DFT results

Compound	Symmetry	Case	Theory	Remark	⁹¹Zr quadrupole coupling constant CQ [MHz]
HfZrO4	Pc	Si on Hf's site next to W on Hf's site, polar orthorhombic phase, Hf and Zr in alternate (001) planes, charge 0, spin 1, about C1 symmetry, nucleus: Zr with 7 O at 2.06 to 2.26 Å, 3.35 Å from the atom with the most spin	PBEsol on HSE06 geometries	not checked against measurements	-19.4